Calculated properties

When cubic Cu22Si7 (space group Fm-3m) is calculated with r²SCAN, the total magnetic moment per atom is 0.00 μ_B/atom. When the (0001) surface of Zr2AsTe2 (space group R-3m) is calculated with r²SCAN+D4, the work function Φ is 5.02 eV. We ran r²SCAN+U on Na3MoO4 (space group Pmn21) and found that its B0 is 42 GPa. When orthorhombic Ca2Au3Ga2 (space group Cmcm) is calculated with r²SCAN, the B0 is 76 GPa. When orthorhombic BaNi5Sb3 (space group Cmcm) is calculated with r²SCAN, the total magnetic moment per atom is 0.00 μ_B/atom. When a (221)-oriented orthorhombic Dy3GaS6 surface (space group Cmc2_1) is calculated with r²SCAN, the surface energy σ is 0.61 J/m2. We ran r²SCAN on triclinic AgCoF6 (space group P-1) and found that its D_calc is 4.44 g/cm3, its energy above the lowest-energy combination of other phases is 0 meV atom⁻¹ and its E_coh is 3.25 eV atom⁻¹. When orthorhombic Ni2MnIrO8 (space group Cmmm) is calculated with r²SCAN, the V/N is 9.5 Å³/atom.